Calculated properties

NbWGeSi3 in P4mm, neutral W vacancy, 24-atom cell
functional: PBEsol
density of electronic states g(E) within roughly 0.4 eV on either side of the Fermi level: 0.322 states/eV per atom

Ni6In2BiSb in P-6m2, neutral C interstitial, 30-atom cell
functional: r2SCAN
density of electronic states g(E) within roughly 0.4 eV on either side of the Fermi level: 0.533 states/eV per atom